{"compound": "CdZnAl4O8", "space_group": "F-43m", "system": "+1.5% uniaxial strain along [110]", "method": "GGA-PBE", "energy relative to the unstrained cell [meV/atom]": 1.449, "uniaxial stress, positive in tension [GPa]": 3.159}
{"compound": "VGaMg2P4", "space_group": "I-4, no. 82", "system": "+2% biaxial strain in the (100) plane, other dimensions held", "method": "r2SCAN+D3(BJ)-ATM", "energy relative to the unstrained cell [meV/atom]": 8.032, "mean in-plane stress, positive in tension [GPa]": 2.844}
{"compound": "AgPd6AuSn4", "space_group": "C2/m", "system": "+2% biaxial strain in the (001) plane, other dimensions held", "method": "PET-OMAD-S (machine-learned potential)", "energy relative to the unstrained cell [meV/atom]": 11.23, "mean in-plane stress, positive in tension [GPa]": 5.072}
{"compound": "FeCoPdAu", "space_group": "Pmmm", "system": "+1.5% shear strain between [001] and [100]", "method": "EAM (force field)", "energy relative to the unstrained cell [meV/atom]": 0.716, "shear stress [GPa]": 1.120}
{"compound": "YRbOTe", "space_group": "Pmm2, no. 25", "system": "-0.75% biaxial strain in the (001) plane", "method": "PET-OMat-S+D3(BJ) (machine-learned potential)", "energy relative to the unstrained cell [meV/atom]": 0.567, "mean in-plane stress, positive in tension [GPa]": -0.386}
{"compound": "zinc telluride (ZnTe)", "space_group": "F-43m, no. 216", "system": "-1.5% biaxial strain in the (001) plane, other dimensions held", "method": "PET-MAD-S 1.6 (machine-learned potential)", "energy relative to the unstrained cell [meV/atom]": 4.445, "mean in-plane stress, positive in tension [GPa]": -1.704}
{"compound": "GeTe", "system": "sheet, -1% biaxial strain in its plane", "method": "r²SCAN", "energy relative to the unstrained cell [meV/atom]": 1.553, "mean in-plane stress, positive in tension [N/m]": -0.512}
{"compound": "VTiCN", "space_group": "P4/mmm", "system": "+2.4% shear strain between [001] and [110]", "method": "SevenNet-0 (machine-learned potential)", "energy relative to the unstrained cell [meV/atom]": 1.485, "shear stress [GPa]": 2.083}
{"compound": "magnesium silver antimonide (MgAgSb)", "space_group": "F-43m, no. 216", "system": "-1.2% biaxial strain in the (001) plane", "method": "MACE-MPA-0 (machine-learned potential)", "energy relative to the unstrained cell [meV/atom]": 0.927, "mean in-plane stress, positive in tension [GPa]": -0.519}
{"compound": "YScN2", "space_group": "P3m1", "system": "+2% biaxial strain in the (0001) plane, other dimensions held", "method": "PET-MAD-S 1.6 (machine-learned potential)", "energy relative to the unstrained cell [meV/atom]": 12.80, "mean in-plane stress, positive in tension [GPa]": 7.573}
{"compound": "wurtzite indium(III) antimonide", "system": "+1% biaxial strain in the (11-20) plane", "method": "GGA-PBE", "energy relative to the unstrained cell [meV/atom]": 1.561, "mean in-plane stress, positive in tension [GPa]": 0.700}
{"compound": "Sb2Te3", "system": "sheet, +4% uniaxial strain in its plane, at right angles to a shortest lattice vector, other dimensions held", "method": "PET-OMAD-S (machine-learned potential)", "energy relative to the unstrained cell [meV/atom]": 2.771, "uniaxial stress, positive in tension [N/m]": 0.467}
{"compound": "orthorhombic sodium tantalum oxide", "space_group": "Pnma, no. 62", "system": "+2% uniaxial strain along [001], other dimensions held", "method": "PET-OMat-S (machine-learned potential)", "energy relative to the unstrained cell [meV/atom]": 3.343, "uniaxial stress, positive in tension [GPa]": 4.571}
{"compound": "PdPtGeSi", "space_group": "Pmc2_1, no. 26", "system": "+0.8% uniaxial strain along [001]", "method": "MACE-MPA-0 (machine-learned potential)", "energy relative to the unstrained cell [meV/atom]": 0.431, "uniaxial stress, positive in tension [GPa]": 1.086}
{"compound": "ZnGeN2", "space_group": "P21/c", "system": "+1.5% biaxial strain in the (001) plane, other dimensions held", "method": "MACE-MPA-0 (machine-learned potential)", "energy relative to the unstrained cell [meV/atom]": 5.662, "mean in-plane stress, positive in tension [GPa]": 4.683}
{"compound": "Ni4ZnO5", "space_group": "Immm", "system": "-0.75% biaxial strain in the (001) plane", "method": "PET-OMat-S (machine-learned potential)", "energy relative to the unstrained cell [meV/atom]": 1.018, "mean in-plane stress, positive in tension [GPa]": -2.318}
{"compound": "PtZrSn2S4Se4", "system": "2D slab, +3% uniaxial strain in its plane, at right angles to a shortest lattice vector, other dimensions held", "method": "PET-MAD-S 1.6 (machine-learned potential)", "energy relative to the unstrained cell [meV/atom]": 7.547, "uniaxial stress, positive in tension [N/m]": 1.978}
{"compound": "Nb2Ti3N5", "space_group": "Immm, no. 71", "system": "+1% biaxial strain in the (001) plane", "method": "PET-MAD-S 1.6 (machine-learned potential)", "energy relative to the unstrained cell [meV/atom]": 2.777, "mean in-plane stress, positive in tension [GPa]": 4.401}
{"compound": "Zn5CdS5Se", "space_group": "P3m1, no. 156", "system": "+0.8% biaxial strain in the (10-10) plane", "method": "PET-OMat-S (machine-learned potential)", "energy relative to the unstrained cell [meV/atom]": 0.984, "mean in-plane stress, positive in tension [GPa]": 0.909}
{"compound": "AuLiS", "space_group": "Fddd, no. 70", "system": "+1% biaxial strain in the (100) plane", "method": "PET-OMat-S+D3(BJ) (machine-learned potential)", "energy relative to the unstrained cell [meV/atom]": 1.060, "mean in-plane stress, positive in tension [GPa]": 0.879}
{"compound": "trigonal selenium", "system": "-3.6% biaxial strain in the (0001) plane, other dimensions held", "method": "PBE+D3(BJ)", "remark": "doubtful", "energy relative to the unstrained cell [meV/atom]": 11.38}
{"compound": "Ru2SnSeS2", "space_group": "Pc", "system": "+1% biaxial strain in the (010) plane", "method": "GGA-PBE", "energy relative to the unstrained cell [meV/atom]": 2.413, "mean in-plane stress, positive in tension [GPa]": 2.229}
{"compound": "SnIn2CuO6", "space_group": "P-6m2, no. 187", "system": "+0.5% biaxial strain in the (0001) plane", "method": "CHGNet 0.3.0 (machine-learned potential)", "energy relative to the unstrained cell [meV/atom]": 0.386, "mean in-plane stress, positive in tension [GPa]": 0.986}
{"compound": "InGaAl2AsP2Sb", "space_group": "Pm", "system": "+0.75% shear strain between [001] and [010]", "method": "GGA-PBEsol", "energy relative to the unstrained cell [meV/atom]": 0.119, "shear stress [GPa]": 0.210}
{"compound": "Pt3NiAl4", "space_group": "R3", "system": "+2.4% biaxial strain in the (0001) plane, other dimensions held", "method": "GGA-PBEsol", "energy relative to the unstrained cell [meV/atom]": 20.64, "mean in-plane stress, positive in tension [GPa]": 9.359}
{"compound": "wurtzite indium(III) phosphide", "space_group": "P6_3mc, no. 186", "system": "-1% uniaxial strain along [0001]", "method": "GFN1-xTB (tight binding)", "energy relative to the unstrained cell [meV/atom]": 0.880, "uniaxial stress, positive in tension [GPa]": -1.038}
{"compound": "Mo4S5Se3", "space_group": "P3m1", "system": "+1% biaxial strain in the (0001) plane", "method": "r2SCAN+D3(BJ)", "energy relative to the unstrained cell [meV/atom]": 3.053, "mean in-plane stress, positive in tension [GPa]": 2.562}
{"compound": "PbSi5", "space_group": "C2/m", "system": "+1% biaxial strain in the (010) plane", "method": "GGA-PBEsol", "energy relative to the unstrained cell [meV/atom]": 2.237, "mean in-plane stress, positive in tension [GPa]": 1.518}
{"compound": "monoclinic WO3", "space_group": "P21/c", "system": "+2% uniaxial strain along [100]", "method": "GGA-PBE", "energy relative to the unstrained cell [meV/atom]": 1.682, "uniaxial stress, positive in tension [GPa]": 1.839}
{"compound": "alpha-gallium orthoarsenate", "system": "+1% biaxial strain in the (0001) plane", "method": "GGA-PBE", "energy relative to the unstrained cell [meV/atom]": 0.295, "mean in-plane stress, positive in tension [GPa]": 0.574}
{"compound": "TiSO5", "space_group": "Pnma, no. 62", "system": "-1% uniaxial strain along [010]", "method": "GGA-PBEsol", "energy relative to the unstrained cell [meV/atom]": 0.665, "uniaxial stress, positive in tension [GPa]": -1.310}
{"compound": "6H-silicon carbide", "space_group": "P6_3mc, no. 186", "system": "+2.4% biaxial strain in the (11-20) plane", "method": "EDIP (force field)", "energy relative to the unstrained cell [meV/atom]": 17.75, "mean in-plane stress, positive in tension [GPa]": 11.11}